When Zn4Ag4Mg (I4/mmm) is calculated with r2SCAN meta-GGA, the number of electrons in occupied 4d states per Ag atom is 9.9, the occupied Ag 4d band center relative to the Fermi level is -5.36 eV, the number of electrons in occupied 3d states per Zn atom is 10 and the occupied Zn 3d band center relative to the Fermi level is -7.77 eV.